DFT results

1. tetragonal ordered AlAs0.8Sb0.2 (space group #82), +1.5% axial strain in the [001] direction: hybrid DFT (HSE06) calculated direct band gap 2.323 eV, directionally averaged hole effective mass (harmonic mean) 0.256 mₑ, energy difference ΔE with respect to the unstrained lattice 1.297 meV/atom, longitudinal stress in uniaxial tension (+) or compression (−) 1.183 GPa